{"compound": "Mg2TaN3", "system": "(100) slab, ~10 Å thick ({11-20} of the parent hexagonal lattice), outermost Mg replaced by Zn", "method": "DFT (PBEsol)", "E_vac − E_VBM [eV]": 5.94}
{"compound": "monoclinic In3Ga2P2As3", "space_group": "Cm", "system": "(010)-oriented surface, 8.2-Å-thick slab", "method": "DFT (PBEsol)", "E_vac − E_VBM [eV]": 5.05}
{"compound": "trigonal Pb2SnSTe2", "space_group": "P-3m1", "system": "(11-20)-oriented surface, 8.8-Å-thick slab", "method": "hybrid DFT (HSE06)", "E_vac − E_VBM [eV]": 4.73}
{"compound": "monoclinic In3Al2P3Sb2", "space_group": "Cm", "system": "(010)-oriented surface, 8.4-Å-thick slab", "method": "PBEsol+D3(BJ)", "E_vac − E_VBM [eV]": 5.16}
{"compound": "orthorhombic potassium difluorodioxoiodate (KIO2F2)", "space_group": "Pca21", "system": "(100)-oriented surface, 4.1-Å-thick slab", "method": "r2SCAN+D4", "E_vac − E_VBM [eV]": 7.35}
{"compound": "trigonal Mg2CdHgSe4", "space_group": "P3m1", "system": "(11-20)-oriented surface, 6.4-Å-thick slab", "method": "DFT (PBEsol)", "E_vac − E_VBM [eV]": 5.80}
{"compound": "Sr2Sn", "system": "(001) slab, with a thickness of about 10 Å", "method": "hybrid DFT (HSE06)", "E_vac − E_VBM [eV]": 2.65}
{"compound": "monoclinic TlHCl2", "space_group": "P21/m", "system": "freestanding sheet, 3L", "method": "DFT (LDA)", "E_vac − E_VBM [eV]": 6.62}
{"compound": "Cu2GeSTe2", "space_group": "Imm2", "system": "(100) surface, 4.2 Å film", "method": "DFT (r2SCAN)", "E_vac − E_VBM [eV]": 4.85}
{"compound": "monoclinic CsZnInP2", "space_group": "C2/m", "system": "(010)-oriented surface, 8.3-Å-thick slab", "method": "hybrid DFT (HSE06)", "E_vac − E_VBM [eV]": 4.04}
{"compound": "MgSnGe2O6", "space_group": "R3", "system": "sheet, 1 layer", "method": "DFT (LDA)", "remark": "doubtful", "E_vac − E_VBM [eV]": 6.17}
{"compound": "orthorhombic InGa4P4Sb", "space_group": "Imm2", "system": "(100)-oriented surface, 7.9-Å-thick slab", "method": "DFT (PBEsol)", "E_vac − E_VBM [eV]": 5.12}